First-principles data

amorphous In-Ga-O with In:Ga = 2:1, In atom (bonded to 5 O; to 6 O without the defect; 2.14 Å from the defect) at an O vacancy (charge +2; the missing O was bonded to 3 In and 1 Ga; nearest metals Ga at 1.8 Å, In at 2.1 Å, In at 2.1 Å, In at 2.6 Å and Ga at 3.8 Å) by LAK on r2SCAN geometries (remark: such values missed their lab check, which had only other elements; a learned potential made the glass; includes a lasting rearrangement of the glass) → quadrupole coupling C_Q of ¹¹⁵In -171 MHz
amorphous 4:1:1 indium-gallium-zinc oxide, In atom (bonded to 5 O at 2.06 to 2.47 Å), quenched structure 6, no defects by HSE06 on r2SCAN geometries (remark: such values missed their lab check, which had only other elements; a learned potential made the glass) → quadrupole coupling C_Q of ¹¹⁵In -199 MHz
amorphous In-Ga-O with In:Ga = 3:1, In atom (bonded to 6 O; 3.91 Å from the defect) at interstitial H (charge -1; as H on metal; nearest metals In at 1.8 Å, In at 1.9 Å, Ga at 2.8 Å, In at 3.1 Å and In at 3.4 Å) by LAK on r2SCAN geometries (remark: such values missed their lab check, which had only other elements; a learned potential made the glass; usually not the lowest form at this charge) → quadrupole coupling C_Q of ¹¹⁵In 207 MHz
amorphous 10:1:1 indium-gallium-zinc oxide, In atom (bonded to 6 O; 3.37 Å from the defect) at an O vacancy holding one H (charge +1; as H on metal; the missing O was bonded to 4 In; nearest metals In at 2.1 Å, In at 2.1 Å, In at 2.5 Å, In at 2.9 Å and Zn at 3.7 Å) by HSE06 on r2SCAN geometries (remark: such values missed their lab check, which had only other elements; a learned potential made the glass) → quadrupole coupling C_Q of ¹¹⁵In -214 MHz
amorphous In-Zn oxide (In:Zn = 5:1), In atom (bonded to 5 O; 3.22 Å from the defect) at an O vacancy holding one H (charge +1; as H on metal; the missing O was bonded to 2 In and 1 Zn; nearest metals Zn at 1.9 Å, In at 2.2 Å, In at 2.6 Å, Zn at 2.7 Å and In at 3.3 Å) by HSE06 on r2SCAN geometries (remark: such values missed their lab check, which had only other elements; a learned potential made the glass; includes a lasting rearrangement of the glass) → quadrupole coupling C_Q of ¹¹⁵In -117 MHz
amorphous 3:1:1 indium-gallium-zinc oxide, In atom (bonded to 5 O and 1 H; to 5 O without the defect; 1.93 Å from the defect) at an O vacancy with one H 3.9 Å away (charge +1; as H on metal; the missing O was bonded to 1 In and 3 Zn; the metals nearest to the vacant site are Zn at 2.0 Å, Zn at 2.1 Å, Zn at 2.4 Å, In at 2.5 Å and In at 3.0 Å) by LAK on r2SCAN geometries (remark: such values missed their lab check, which had only other elements; a learned potential made the glass) → quadrupole coupling C_Q of ¹¹⁵In 258 MHz
amorphous In-Zn-O with In:Zn = 1:1, In atom (bonded to 5 O at 2.07 to 2.24 Å), quenched structure 6, no defects by HSE06 on r2SCAN geometries (remark: such values missed their lab check, which had only other elements; a learned potential made the glass) → quadrupole coupling C_Q of ¹¹⁵In -177 MHz
amorphous In-Ga-Zn oxide (In:Ga:Zn = 3:2:1), In atom (bonded to 6 O at 2.12 to 2.23 Å), defect-free, quenched sample 4 by HSE06 on r2SCAN geometries (remark: such values missed their lab check, which had only other elements; a learned potential made the glass) → quadrupole coupling C_Q of ¹¹⁵In 162 MHz
amorphous In-Zn-O with In:Zn = 1:2, In atom (bonded to 6 O at 2.06 to 2.61 Å), quenched structure 6, no defects by r²SCAN (remark: such values missed their lab check, which had only other elements; a learned potential made the glass) → quadrupole coupling C_Q of ¹¹⁵In -226 MHz, field-gradient asymmetry η 0.23
amorphous In-Zn-O with In:Zn = 2:1, In atom (bonded to 6 O at 2.10 to 2.30 Å) (the higher in coupling of 2 such), quenched structure 3, no defects by r²SCAN (remark: such values missed their lab check, which had only other elements; a learned potential made the glass) → quadrupole coupling C_Q of ¹¹⁵In 164 MHz, field-gradient asymmetry η 0.66
amorphous 2:1:1 indium-gallium-zinc oxide, In atom (bonded to 6 O; 3.72 Å from the defect) at interstitial H (charge -1; as H on metal; nearest metals In at 1.8 Å, In at 2.7 Å, Zn at 2.8 Å, Zn at 2.9 Å and Zn at 3.5 Å) by LAK on r2SCAN geometries (remark: such values missed their lab check, which had only other elements; a learned potential made the glass; usually not the lowest form at this charge) → quadrupole coupling C_Q of ¹¹⁵In 109 MHz
amorphous In-Ga-O with In:Ga = 1:2, In atom (bonded to 6 O at 2.07 to 2.53 Å), quenched structure 8, no defects by r²SCAN (remark: such values missed their lab check, which had only other elements; a learned potential made the glass; the sign means little, as η is near 1) → quadrupole coupling C_Q of ¹¹⁵In 310 MHz, field-gradient asymmetry η 0.93
amorphous In-Ga oxide (In:Ga = 1:1), In atom (bonded to 5 O at 2.04 to 2.24 Å), defect-free, quenched sample 6 by r²SCAN (remark: such values missed their lab check, which had only other elements; a learned potential made the glass) → quadrupole coupling C_Q of ¹¹⁵In 314 MHz, field-gradient asymmetry η 0.75
amorphous In2O3, In atom (bonded to 5 O; 3.94 Å from the defect) at interstitial H (charge +1; as a hydroxyl; nearest metals In at 2.6 Å, In at 2.7 Å, In at 2.8 Å, In at 2.9 Å and In at 2.9 Å) by LAK on r2SCAN geometries (remark: such values missed their lab check, which had only other elements; a learned potential made the glass) → quadrupole coupling C_Q of ¹¹⁵In 151 MHz
amorphous In-Ga-Zn oxide (In:Ga:Zn = 2:1:2), In atom (bonded to 5 O at 2.05 to 2.39 Å), defect-free, quenched sample 6 by r²SCAN (remark: such values missed their lab check, which had only other elements; a learned potential made the glass) → quadrupole coupling C_Q of ¹¹⁵In 255 MHz, field-gradient asymmetry η 0.76
amorphous 2:3:1 indium-gallium-zinc oxide, In atom (neighbours O at 2.12, 2.12, 2.18, 2.19, 2.22 and 2.23 Å; nearest metal Ga at 3.14 Å; 2.6 Å from the defect) at interstitial H (charge +1; as a hydroxyl; nearest metals Ga at 2.5 Å, In at 2.6 Å, In at 2.8 Å, In at 2.8 Å and In at 3.1 Å) by LAK on r2SCAN geometries (remark: such values missed their lab check, which had only other elements; a learned potential made the glass; the sign means little, as η is near 1) → quadrupole coupling C_Q of ¹¹⁵In 83 MHz, field-gradient asymmetry η 0.91